Computed values

| compound | symmetry | system | theory | remark | net magnetic moment μ [μ_B/atom] |
|---|---|---|---|---|---|
| (10-11)-oriented Cr₇Mo₆ surface | R-3m, rhombohedral | film 4.1 angstroms in thickness | mBEEF | doubtful | 0.9 |